heavily cadmium-doped 4H-SiC (P6_3mc) with 1.56% carbon-site substitution (7.6×10²⁰ cm⁻³), ordered array of neutral impurities on hexagonal (h) sites, 4 nearest-neighbor Si, pure host's r2SCAN lattice, local symmetry 3m, spin-orbit coupling neglected by DFT-r2SCAN (remark: not checked against measurements) => calculated mean energy of the second-lowest minority-spin Cd p level in the gap (above the valence band edge) 2.44 eV, calculated bottom of the second-lowest minority-spin Cd p level in the gap (above the valence band edge) 2.18 eV, calculated top of the second-lowest minority-spin Cd p level in the gap (above the valence band edge) 2.66 eV, filling of the second-lowest minority-spin Cd p level in the gap 0.0 %, share on Cd of the second-lowest minority-spin Cd p level in the gap 28 %